First-principles data

## AgBi4Te7 (P-3m1)
r2SCAN+rVV10 results
4d-projected local density of states at the Fermi level per eV per silver atom: 0.41
6s-projected local density of states at the Fermi level per eV per bismuth atom: 0.12
6p-projected local density of states at the Fermi level per eV per bismuth atom: 0.078
5s-projected local density of states at the Fermi level per eV per tellurium atom: 0.010
5p-projected local density of states at the Fermi level per eV per tellurium atom: 0.76

## CuAsSe (Pbcn)
r2SCAN results
E_form: -0.17 eV/atom

## Cs2CdSn (Cmcm)
r2SCAN results
hole effective mass along the a axis: 0.80 mₑ
hole eff. mass (b direction): 2.0 mₑ
mh* along c: 2.3 mₑ

## CrTl2RbBr6 (R-3, No. 148)
r2SCAN+U+rVV10 results
electron DOS mass mde: 2.8 mₑ
effective density of states in the conduction band at 300 K: 1.2e+20 per cm³
energy separation to the next conduction band of the same spin: 0.09 eV
separation between Ec↑ and Ec↓: 1.46 eV
mh*: 1.5 mₑ
effective hole mass for density of states calculations: 0.93 mₑ

## BaLaNi2Ge4 (Amm2)
r2SCAN results
bulk modulus B0: 82 GPa

## Fe4Sr4O11 (Pnnm, No. 58)
r2SCAN+U shifted to the HSE06 gap results
long-wavelength refractive index: 3.33
ion-clamped dielectric constant: 11.1
n at 589 nm: 2.01
Δn (long-wavelength limit): 0.735
birefringence Δn at 589 nm: 1.114
photon energy at which the direct absorption coefficient reaches 1 μm⁻¹: 0.77 eV

## Ir3La6As (P21/m, No. 11), 193Ir Mössbauer spectroscopy
r2SCAN results
mean isomer shift δ with respect to metallic iridium: 3.51 mm/s

## TaSe3 (Pmmn)
r2SCAN+rVV10 results
N(EF): 0.37 per eV per atom

## SnNi2LaSb (P4/nmm, No. 129)
r2SCAN results
mean net atomic charge of La from Bader analysis: 1.53 e
mean net atomic charge of Ni from Bader analysis: -0.48 e
mean net atomic charge of Sn from Bader analysis: -0.07 e
mean net atomic charge of Sb from Bader analysis: -0.49 e

## V3Mg4NaO12 (I-42d, No. 122)
HSE06 results
theoretical E_gap: 4.96 eV

## Ir3Rh2Y2B4 (Fmmm, No. 69)
r2SCAN results
reflectance at 450 nm: 47 %
reflectance at 550 nm: 50 %
reflectance at 633 nm: 52 %
reflectance at 650 nm: 51 %

## Mo3Nb2 (I4/mmm, No. 139)
r2SCAN results
plasma frequency: 7.06 eV
rms band velocity at the Fermi level: 7.76 ×10⁵ m/s
ρλ: 8.41 ×10⁻¹⁶ Ω m²
ħω_p,min: 6.50 eV
largest intraband plasma frequency: 7.32 eV
product of resistivity and electron mean free path along the most favourable axis: 7.86 ×10⁻¹⁶ Ω m²

## Tl3O4 (Fd-3m, No. 227)
r2SCAN results
mean Bader basin volume V_Bader of Tl: 18.9 Å^3
mean Bader basin volume V_Bader of O: 14.0 Å^3

## CuMnTi2 (Fm-3m, No. 225)
r2SCAN results
N(EF): 0.88 per eV per atom

## In2NiSe4 (P1, No. 1)
r2SCAN+rVV10 results
electron DOS mass mde: 1.4 mₑ
effective density of states in the conduction band at 300 K: 4.2e+19 per cm³
energy separation to the next conduction band of the same spin: 0.20 eV
mh*: 0.45 mₑ
effective hole mass for density of states calculations: 0.88 mₑ
effective density of states in the valence band at 300 K: 2.1e+19 per cm³

## RhF3 (R-3c, No. 167)
r2SCAN results
valence-band separation Ev1 − Ev2: 0.34 eV

## Cu2Mg2Ba3P4 (P-3m1, No. 164)
GW (G₀W₀@HSE06) results
Z(VBM): 0.76
Z factor at the conduction band edge: 0.79

## RbCuC2O6 (R-3, No. 148)
HSE06 results
theoretical minimum direct band gap: 2.08 eV

## Ba2AuScO4 (P4/mmm)
r2SCAN results
magnitude of the Sc quadrupole coupling constant: 35.9 MHz
highest nuclear quadrupole resonance frequency of scandium: 7.69 MHz

## SnFe2Y6 (Immm, No. 71)
r2SCAN results
worst-axis resistivity scaling figure of merit ρ0 × λ: 63.1 ×10⁻¹⁶ Ω m²
spin polarisation of the current: 17 %

## C4H5N5O4 (Pc)
r2SCAN+rVV10 results
formation energy relative to the convex hull: 564 meV/atom
cohesive energy Ec: 4.43 eV/atom
D_calc: 1.84 g/cc

## Al6Ni2Y3 (Im-3m, No. 229)
r2SCAN results
number of electrons per f.u. not assigned to any atom: 0.30

## Ag2PdCa5 (Pbam, No. 55)
r2SCAN results
electron occupation of the 4d subshell per palladium atom: 9.7
Pd 4d-band center vs. EF (occupied states): -3.16 eV
electron occupation of the 4d subshell per silver atom: 9.9
Ag 4d-band center vs. EF (occupied states): -5.02 eV

## MoOCl3 (P21/c, No. 14)
r2SCAN+U+rVV10 results
dE_g/dP: -17.2 meV/GPa
theoretical dE_g/d ln V: 0.24 eV
theoretical V(∂Eg^dir/∂V): 0.24 eV
log-log slope of magnetic moment versus volume: 0.04
K: 14.1 GPa

## C4H10N2 (P21/c)
r2SCAN+rVV10 shifted to the HSE06 gap results
refractive index nb at 589 nm: 1.62
refractive index at 589 nm at 56° to the c axis: 1.63
RI at 589 nm (vibration direction 34° from a): 1.65

## CuNi2FeN (P4/mmm, No. 123)
r2SCAN results
energy width ΔE of the hyperbolic window: 0.00 eV
average interband ε₂ between 800 and 2500 nm: 35

## Al8Fe4Gd (I4/mmm, No. 139), 155Gd Mössbauer spectroscopy
r2SCAN results
Gd Mössbauer isomer shift with respect to a source in SmPd3: 0.44 mm/s
eQV_zz(Gd): 3.57 mm/s
EFG Vzz (Gd): 8.12 ×10²¹ V/m²
ηQ(Gd): 0.00

## BaV2O6 (C222)
r2SCAN shifted to the HSE06 gap results
refractive index along the a axis at 589 nm: 2.07
refractive index nb at 589 nm: 1.99
nc(589 nm): 2.01

## SrBiCoRuO6 (Pc), 99Ru Mössbauer spectrum
r2SCAN results
Ru Mössbauer shift δ (w.r.t. Ru metal): -0.03 mm/s
eQV_zz(Ru): -0.35 mm/s
EFG Vzz (Ru): -4.56 ×10²¹ V/m²
ηQ(Ru): 0.13

## GaPtCa (Pnma, No. 62)
r2SCAN results
first-neighbor distance r(Pt–Ga): 2.59 angstrom
first-neighbor distance r(Ca–Pt): 2.98 angstrom

## CuK2H2F8 (P21/c, No. 14)
r2SCAN results
site-resolved magnetic moment (Cu): 0.56 Bohr magnetons

## W2La2Si2C (C2/m, No. 12)
r2SCAN results
σ_abs/V for a small spherical nanoparticle in water at λ = 400–700 nm: 13 μm²/μm³
σ_abs/V for a small spherical nanoparticle in water at λ = 700–1350 nm: 5.0 μm²/μm³